First-principles data

silicon nitride wet-etch step in which water, aided by HF, cleaves the Si-N bond of the model cluster Si(OH)3-NH2 in aqueous solution, 1 M etchant, 3 more waters treated explicitly, associative channel / r2SCAN-D4/SMD//B3LYP-D4 (remark: this method missed its lab check; the change with temperature is unreliable; another path, with a much lower barrier, may be taken instead; ωB97M-V's Si-N barriers are far below those from measured etch rates) / log10 of the Eyring rate per bond in s⁻¹ (80 °C, 1 mol/L of etchant): 10.5